Calculated properties

interstitial C atom at the (211) twin interface of WSi2 (C11b), one solute atom per 0.85 nm²
functional: RPBE
remark: not checked against measurements
segregation energy from an interstitial site in bulk WSi2 (negative if bound) (most stable site): -2.43 eV

interstitial N at the WSi2(110)/TaN(0001) coincidence interface (tetragonal WSi2, Ta-terminated WC-type TaN), most stable interstitial site, one solute atom per 0.71 nm², matched at 4:9 surface cells, rotated by 0.2°, TaN strained by 3.1% and 2.3%
functional: r2SCAN
remark: not checked against measurements; an idealized interface, with no sites tried inside the TaN
segregation energy from an interstitial site in bulk WSi2 (negative if bound): -4.54 eV

F (interstitial) at the WSi2(110)∥SiC(111) coincidence interface (tetragonal WSi2, Si-terminated 3C-SiC), one solute atom per 0.71 nm², matched at 4:9 surface cells, rotated by 0.2°, SiC strained by -1.7% and -2.5%
functional: PBEsol
remark: not checked against measurements; an idealized interface, with no sites tried inside the SiC
segregation energy from an interstitial site in bulk WSi2 (negative if bound) (most stable site): -4.55 eV

interstitial F at the tetragonal WSi2(110)/N-terminated TiN(111) interface, most stable interstitial site, one solute atom per 0.71 nm², matched at 4:9 surface cells, rotated by 0.2°, TiN strained by 1.2% and 0.4%
functional: r2SCAN
remark: not checked against measurements; an idealized interface, with no sites tried inside the TiN
segregation energy from an interstitial site in bulk WSi2 (negative if bound): -6.01 eV